Calculated properties

Si0.5Ge0.5(100)-2×1 with 1 ML of H (one on every dimer atom), N atom (in C4H13N2Si; bonded to 2 C and Si; one of 2 alike) of the adsorbed product of the step Si-H* + SiH(NMe2)3 → Si-SiH(NMe2)2* + HNMe2, coverage 0.82 × 10¹⁴ cm⁻² by PBEsol ΔSCF on r²SCAN+rVV10 geometries (remark: not checked against measurements; one random arrangement of the alloy; the product may have lower forms) → chemical shift ΔE_b of the N 1s core level relative to N with 2 C and one Si as bonded neighbours in an isolated HSi(NMe2)3 molecule -0.92 eV